DFT results

1. aluminum nitride, -2.4% (10-10) biaxial strain: r2SCAN+D3(BJ) computed VBM–CBM gap 5.13 eV [lab value: unstrained AlN (hexagonal, P63mc): band gap 6.28 eV (0 K)]
2. Co2PdSi6 (space group Immm): GGA-PBE density of states N(E) averaged over approximately EF ± 0.2 eV 0.295 states/eV per atom